DFT results

formula & symmetry & system & method & remark & result & experiment \\
\hline
CoNi$_2$Ru & Imm2 & - & DFT (PBEsol) & - & electronic density of states near the Fermi level (within about 0.2 eV) 1.500 states/eV per atom; average band velocity magnitude at E$_F$ 2.192 10⁵ m/s; spin polarization near the Fermi level -11.26 %; maximum local spin moment 1.520 μ_B & - \\
Hg$_7$S$_2$Te$_5$ & R3m & - & DFT (PBEsol) & - & E$_f$ -0.12 eV per atom & - \\
Hf$_4$S$_{10}$Sn & C2/m & - & rev-vdW-DF2 & - & effective mass of electrons 0.52 mₑ & - \\
V2Se3Te & R3m & on the lattice of Mo2Se3Te & optB88-vdW & - & net magnetization 0.31 Bohr magnetons per atom & - \\
In$_2$Nb$_3$Zn & P4/mmm & - & DFT (PBEsol) & - & electronic density of states near the Fermi level (within about 0.2 eV) 0.433 states/eV per atom & - \\
RbSScSe & R3m & - & r2SCAN meta-GGA & - & θ$_D$^el 310.3 K & - \\
AlF$_6$Rb$_3$ & I4/mmm & - & DFT-LDA & doubtful: it includes the strain energy of another functional's geometry & E$_f$ -3.27 eV per atom & - \\
MgBi2O4 & C2/m & at 6 GPa & HSE06 hybrid DFT & - & theoretical lowest direct band-gap energy E$_{dir}$ 3.330 eV; harmonic mean of the directional hole effective masses 0.832 mₑ & - \\
4H-CSi & - & +3.6% shear strain between [1-100] and [0001] & r2SCAN meta-GGA & - & harmonic mean of the directional hole effective masses 0.604 mₑ; strain energy 7.214 meV atom⁻¹; shear stress σ$_s$ 6.211 GPa & unstrained CSi (4H, P63mc): hole mass = 1 m_e (300 K) \\
K2NiF4-type Ca$_2$GeO$_4$ & I4/mmm & -1.5% biaxial strain in the (001) plane & DFT-LDA & - & harmonic mean of the directional hole effective masses 1.190 mₑ; strain energy 5.226 meV atom⁻¹; half-trace of the in-plane stress tensor (compression negative) -4.904 GPa & - \\
Ge$_2$O$_3$Sn & P2$_1$/m & - & rev-vdW-DF2 & - & effective mass of electrons 0.33 mₑ & - \\
MoNb$_2$O$_8$ & Cmm2 & - & HSE06 hybrid DFT & - & cell parameter a 3.758 Å; cell parameter along the b axis 20.48 Å; lattice constant c 3.954 Å; density ρ 4.471 g/cm3; mean nearest-neighbor separation 1.826 Å; shortest bond length from O to its first coordination sphere 1.690 Å & - \\
YTiNO2 & I212121 & - & DSH & - & theoretical bandgap energy 2.88 eV & - \\
LiBaSrO6At & F-43m & - & MN15-L & - & effective mass of electrons 0.50 mₑ & - \\
As$_4$Ta$_3$W & Cc & - & r2SCAN meta-GGA & - & E$_f$ -0.44 eV per atom & - \\
ErPdO$_2$ & R-3m & - & SevenNet-0 (machine-learned potential) & - & lowest zone-centre optic mode frequency (negative when imaginary) 91.46 cm⁻¹ & - \\